Simulation summary

TiTaSi4 in Amm2 by PET-OMat-S (machine-learned potential) → formation enthalpy -0.43 eV/atom